Compound & Space group & System & Theory & Result \\
\hline
B2 CoGa & Pm3̄m & -0.75% isotropic strain within the (111) plane & DFT-HSE06 & calculated band gap 0.00 eV \\
fcc hafnium & - & - & DFT-PBEsol & near-Fermi-level density of states (DOS, window half-width ≈ 0.2 eV) 1.419 states/eV per atom; mean Fermi velocity ⟨vF⟩ 4.808 10⁵ m/s; E − E(R3̄m) 35.14 meV atom⁻¹ \\